Simulation summary

α-cristobalite SiO₂(101) surface with 4.9 single silanol groups per nm², band of the Si-O stretch of O bonded to Hf and Si (mixed with the Hf-O stretch of O bonded to Hf and Si; one mode per cell) at the reacting site after the step O-Hf(OMe)3* + H2S → O-Hf(OMe)2(SH)* + MeOH (earlier: Hf(OMe)4 monomer binds at O-H and loses OMe as MeOH), simulation cell of 1.6 nm²; rev-vdW-DF2 (remark: not checked against measurements; the product may have lower forms); IR intensity per cell with the field normal to the surface 280 km/mol